DFT results

InGaZnO4 in the amorphous phase, O atom (bonded to 3 In and 1 Zn at 2.02 to 2.34 Å), pristine, quenched model 5 by LAK on r2SCAN geometries (remark: such values missed their lab check; a learned potential made the glass) => ¹⁷O QCC (C_Q) 1.94 MHz